Simulation summary

formula, symmetry, method, elastic constant C33 [GPa], elastic constant C44 [GPa], elastic constant C66 [GPa], measured
rock-salt RbBr, -, LDA, 46.1, 3.8, 3.8, "C44 = 3.9 GPa (single crystal, 298 K, adiabatic)"
DyVO4, I41/amd, rVV10, 301, 45.0, 16.7, "C66 = 15 GPa (tetragonal I4_1/amd, 298 K, Brillouin scattering)"
PtAs2, Pa-3, HSEsol, 372, 88.8, 88.8, -
rock-salt CaTe, Fm3̄m, LAK, 85.7, 21.2, 21.2, -